We ran optB86b-vdW on r2SCAN geometries on Ir on N's site in Nb2N (P-31m) (the lowest of the inequivalent sites, rich limits set by the pure elements or spontaneous vacancies, ignoring other compounds) (remark: not checked against measurements) and found that its solution energy (Nb-rich, Ir from bulk Ir) is 3.66 eV and its solution energy (N-rich, Ir from bulk Ir) is 6.81 eV. We ran r2SCAN meta-GGA on interstitial Ag (Agᵢ) in Ti₂AlN (P6₃/mmc) and found that its Bader charge of Ag is -2.67 e, its magnetic moment of Ag is 0 μB, its relaxation volume is 16.2 Å³, its shortest Ag-Al distance is 2.28 Å and its shortest Ag-Ti distance is 2.82 Å. When a vacancy of Hf in HfZrO4 (Pc) (net spin 1 μB at charge -3 and 0 μB at charge -4) is calculated with HISS (remark: one charge is never the lowest (negative U)), the mass-weighted displacement ΔQ between the charge states (-3/-4) is 3.43 amu^½ Å and the largest displacement of an atom between the charge states (-3/-4) is 0.30 Å. We ran DFT (PBEsol) on substitutional Ru on Si sites at the (103)[010] symmetric tilt grain boundary of C11b-WSi₂ (1 solute atom per 1.00 nm²) (remark: not checked against measurements) and found that its Rice-Wang change in the work of separation per solute atom (negative if embrittling) (solute at its most stable site on either fracture surface) is -0.32 eV.